{"formula": "TaW7N8", "sg": "Pm", "case": "Bi-on-W substitution (site 1 of 7), 1 in 14", "xc": "vdW-DF2", "electronic density of states near the Fermi level (within about 0.4 eV) [states/eV per atom]": 0.334}
{"formula": "ordered W0.75Mo0.25Si2", "sg": "P2/m", "xc": "DFT-PBE", "remark": "doubtful: the average over energy may be far from the value at the Fermi level itself, and can even change the other way", "electronic density of states near the Fermi level (within about 0.4 eV) [states/eV per atom]": 0.125}
{"formula": "In7Bi", "sg": "P-6m2", "case": "neutral In vacancy (site 2 of 3), 24-atom cell", "xc": "PBE+D3(BJ)", "electronic density of states near the Fermi level (within about 0.4 eV) [states/eV per atom]": 0.518}
{"formula": "MnFe3", "sg": "Cmmm", "xc": "LDA (VWN)", "electronic density of states near the Fermi level (within about 0.4 eV) [states/eV per atom]": 1.226, "electron spin polarization in an energy window around EF [%]": 37.37, "maximum site-projected spin moment [μB]": 2.242}
{"formula": "NbTi3O8", "sg": "Cmmm", "case": "neutral O vacancy (site 3 of 3), 24-atom cell", "xc": "GFN1-xTB (tight binding)", "electronic density of states near the Fermi level (within about 0.4 eV) [states/eV per atom]": 0.661}
{"formula": "ordered AlAs0.25P0.75", "sg": "Pm-3m", "xc": "DFT-PBEsol", "electronic density of states near the Fermi level (within about 0.4 eV) [states/eV per atom]": 0.328, "highest Gamma-point phonon wavenumber of the calculated cell [cm-1]": 301.4, "enthalpy of mixing ΔH_mix from the Fm-3m end members AlAs and AlP [meV atom⁻¹]": 14.59}
{"formula": "AlB2-type HfB2", "sg": "P6/mmm", "case": "Ga substituting for B, 1 in 16", "xc": "DFT-r2SCAN", "electronic density of states near the Fermi level (within about 0.4 eV) [states/eV per atom]": 0.090}
{"formula": "BaSrNiAsO6", "sg": "F-43m", "xc": "DFT-PBE", "remark": "doubtful", "electronic density of states near the Fermi level (within about 0.4 eV) [states/eV per atom]": 0.405}
{"formula": "MoSiC2", "sg": "P3m1", "case": "Ga substituting for Si (site 1 of 2), 12.5% Ga", "xc": "r2SCAN+rVV10", "electronic density of states near the Fermi level (within about 0.4 eV) [states/eV per atom]": 0.381}
{"formula": "hcp titanium", "xc": "TPSS", "electronic density of states near the Fermi level (within about 0.4 eV) [states/eV per atom]": 1.234}
{"formula": "Hf3Ti3O", "sg": "Cm", "xc": "DFT-PBEsol", "electronic density of states near the Fermi level (within about 0.4 eV) [states/eV per atom]": 0.859}
{"formula": "CV2", "sg": "P-3m1", "case": "neutral interstitial O atom, 27-atom cell", "xc": "WC", "electronic density of states near the Fermi level (within about 0.4 eV) [states/eV per atom]": 0.532}
{"formula": "TiTa3Nb2C3", "sg": "Cm", "case": "neutral Ta vacancy (site 3 of 3), 27-atom cell", "xc": "DFT-PBEsol", "electronic density of states near the Fermi level (within about 0.4 eV) [states/eV per atom]": 0.530}
{"formula": "ZrTa2C3", "sg": "P-3m1", "case": "W substituting for Ta, 1 in 8", "xc": "WC", "electronic density of states near the Fermi level (within about 0.4 eV) [states/eV per atom]": 0.310}
{"formula": "ordered Sn0.5Ge0.5Te2", "case": "isolated sheet", "xc": "DFT-r2SCAN", "electronic density of states near the Fermi level (within about 0.4 eV) [states/eV per atom]": 0.526}
{"formula": "La3Sn7", "sg": "Cmmm", "case": "In-on-Sn substitution (site 2 of 4), 14.3% In", "xc": "DFT-PBEsol", "electronic density of states near the Fermi level (within about 0.4 eV) [states/eV per atom]": 0.571}
{"formula": "TaNb3C2N2", "sg": "I4/mmm", "xc": "DFT-r2SCAN", "electronic density of states near the Fermi level (within about 0.4 eV) [states/eV per atom]": 0.400, "enthalpy of mixing ΔH_mix from the P4/mmm end members Nb2CN and Ta2CN [meV atom⁻¹]": 2.101}
{"formula": "TiNbN2", "sg": "P-6m2", "case": "neutral Ti vacancy, 36-atom cell", "xc": "DFT-PBE", "electronic density of states near the Fermi level (within about 0.4 eV) [states/eV per atom]": 0.370}
{"formula": "Ca3Cu2O4Cl2", "sg": "I4/mmm", "case": "neutral F interstitial, 44-atom cell", "xc": "DFT (LDA)", "electronic density of states near the Fermi level (within about 0.4 eV) [states/eV per atom]": 0.153}
{"formula": "GaBSb2", "sg": "P3m1", "xc": "DFT-PBEsol", "electronic density of states near the Fermi level (within about 0.4 eV) [states/eV per atom]": 0.117}
{"formula": "NiAs-type SnCu", "sg": "P63/mmc", "case": "neutral H interstitial, 32-atom cell", "xc": "PBE+D3(BJ)", "electronic density of states near the Fermi level (within about 0.4 eV) [states/eV per atom]": 0.305}
{"formula": "TiMoS4", "sg": "P-6m2", "case": "Cl substituting for S (next to 3 Mo), 1 in 16", "xc": "PBE+D3(BJ)", "electronic density of states near the Fermi level (within about 0.4 eV) [states/eV per atom]": 0.249}
{"formula": "ordered NiGe0.25Si0.75", "sg": "Pm", "xc": "DFT-r2SCAN", "electronic density of states near the Fermi level (within about 0.4 eV) [states/eV per atom]": 0.252}
{"formula": "LiRuGa4", "sg": "P4/mmm", "case": "Ag-on-Li substitution, 1 in 4", "xc": "DFT-PBE", "electronic density of states near the Fermi level (within about 0.4 eV) [states/eV per atom]": 0.375}